[r2SCAN on HSE06 geometries] elemental silicon (Si), nearest-neighbor Te_Si–V_Si pair, charge 0, spin 1, about C3v symmetry, nucleus: Si with 4 Si at 2.36 Å, 3.95 Å from the atom with the most spin, mean of 3 alike (remark: the ground state is unsure; the isotropic part lacks core polarization): isotropic ²⁹Si hyperfine parameter A_iso = -9.40 MHz, axial spin-dipolar term b of the ²⁹Si A-tensor (A∥ = a_iso + 2b) = -1.52 MHz
[HSE06] 4H-carborundum (P63mc, No. 186), nearest-neighbor O_C–S_C pair, 4H polytype, charge +1, spin 1/2, on the hexagonal site of C and the hexagonal site of C, about C1 symmetry, nucleus: Si with 3 C at 1.83 to 1.85 Å and 1 S at 2.17 Å, 4.55 Å from the atom with the most spin (remark: probably depends on the cell's size; sensitive to the k-mesh; rough, as it's sensitive to the k-mesh; the isotropic part lacks core polarization): isotropic ²⁹Si hyperfine parameter A_iso = -47.6 MHz, axial spin-dipolar term b of the ²⁹Si A-tensor (A∥ = a_iso + 2b) = -1.00 MHz
[PBEsol on HSE06 geometries] β-Si3N4 (P63/m), Ag on Si's site, charge -2, spin 1/2, about Cs symmetry, nucleus: Si with 4 N at 1.65 to 1.76 Å, 3.14 Å from the atom with the most spin, mean of 2 alike (remark: the isotropic part lacks core polarization): isotropic ²⁹Si hyperfine parameter A_iso = 1.81 MHz, axial spin-dipolar term b of the ²⁹Si A-tensor (A∥ = a_iso + 2b) = -0.90 MHz
[HSE06] hafnium(IV) silicate (HfSiO4) (I41/amd, No. 141), point defect Co_Hf, charge -3, spin 1, about C2v symmetry, nucleus: Si with 4 O at 1.59 to 1.64 Å, 3.77 Å from the atom with the most spin, mean of 2 alike (remark: the isotropic part lacks core polarization): isotropic ²⁹Si hyperfine parameter A_iso = -0.83 MHz, axial spin-dipolar term b of the ²⁹Si A-tensor (A∥ = a_iso + 2b) = -0.33 MHz
[r2SCAN on HSE06 geometries] zircon (ZrSiO4), nearest-neighbor V_O–V_O pair, charge -3, spin 1/2, about C1 symmetry, nucleus: Si with 4 O at 1.59 to 1.64 Å, 3.21 Å from the atom with the most spin (remark: the isotropic part lacks core polarization): isotropic ²⁹Si hyperfine parameter A_iso = -17.7 MHz, axial spin-dipolar term b of the ²⁹Si A-tensor (A∥ = a_iso + 2b) = -1.16 MHz
[PBEsol on HSE06 geometries] zincblende Si0.5Ge0.5 (F-43m, No. 216), point defect Mn_i, an ordered alloy, charge +2, spin 5/2, about Td symmetry, nucleus: Si with 4 Ge at 2.40 Å, 4.63 Å from the atom with the most spin, mean of 12 alike (remark: the isotropic part lacks core polarization): isotropic ²⁹Si hyperfine parameter A_iso = -1.69 MHz, axial spin-dipolar term b of the ²⁹Si A-tensor (A∥ = a_iso + 2b) = -0.24 MHz
[PBEsol on HSE06 geometries] Si2N2O (Cmc21), C on N's site next to P on Si's site, charge +1, spin 1/2, about C1 symmetry, nucleus: Si with 1 O at 1.69 Å and 3 N at 1.71 Å, 4.29 Å from the atom with the most spin (remark: the isotropic part lacks core polarization): isotropic ²⁹Si hyperfine parameter A_iso = -4.66 MHz, axial spin-dipolar term b of the ²⁹Si A-tensor (A∥ = a_iso + 2b) = -0.73 MHz
[PBEsol on HSE06 geometries] alpha-quartz silicon(IV) oxide, nearest-neighbor C_O–Zr_Si pair, charge +1, spin 1/2, about C1 symmetry, nucleus: Si with 3 O at 1.60 to 1.72 Å and 1 C at 1.82 Å, 1.82 Å from the atom with the most spin (remark: a lower, rearranged state exists; the isotropic part lacks core polarization): isotropic ²⁹Si hyperfine parameter A_iso = 17.3 MHz, axial spin-dipolar term b of the ²⁹Si A-tensor (A∥ = a_iso + 2b) = -3.34 MHz
[DD-PBE0 on HSE06 geometries] diamond-cubic Ge (Fd-3m), S on Ge's site next to Si on Ge's site, at the measured lattice, charge +1, spin 1/2, about Cs symmetry, nucleus: Si with 1 S at 2.26 Å and 3 Ge at 2.39 to 2.43 Å, part of the defect, 4.2 Å from the atom with the most spin (remark: the isotropic part lacks core polarization): isotropic ²⁹Si hyperfine parameter A_iso = 0.15 MHz, axial spin-dipolar term b of the ²⁹Si A-tensor (A∥ = a_iso + 2b) = -1.98 MHz
[r2SCAN on HSE06 geometries] zinc-blende GaAs (F-43m), Si on As's site next to Si on As's site, charge -1, spin 1/2, about C2v symmetry, nucleus: Si with 4 Ga at 2.38 to 2.44 Å, part of the defect and with the most spin, mean of 2 alike (remark: probably depends on the cell's size; the isotropic part lacks core polarization): isotropic ²⁹Si hyperfine parameter A_iso = -19.7 MHz, axial spin-dipolar term b of the ²⁹Si A-tensor (A∥ = a_iso + 2b) = -17.2 MHz
[DD-PBE0 on HSE06 geometries] monoclinic HfO2 (P21/c), La on Hf's site next to Si on Hf's site, charge 0, spin 1/2, about C1 symmetry, nucleus: Si with 5 O at 1.67 to 1.84 Å, part of the defect, 2.99 Å from the atom with the most spin (remark: a lower, rearranged state exists; the isotropic part lacks core polarization): isotropic ²⁹Si hyperfine parameter A_iso = 16.1 MHz, axial spin-dipolar term b of the ²⁹Si A-tensor (A∥ = a_iso + 2b) = -0.41 MHz